Q: What does PBEsol give for Mg2C3 [C2/m] (+1.2% uniaxial strain along [001])?
A: The theoretical VBM–CBM gap is 1.52 eV.

Q: What does optPBE-vdW give for tetragonal CaCu2GeTi [I-4m2, no. 119]?
A: The theoretical VBM–CBM gap is 0.00 eV.

Q: What does HSE06 give for Nb2Fe [P-3m1]?
A: The theoretical VBM–CBM gap is 0.00 eV.

Task: estimate the LDA result for tetragonal I5In4Rb [I4/m, no. 87].
Answer: theoretical VBM–CBM gap 1.68 eV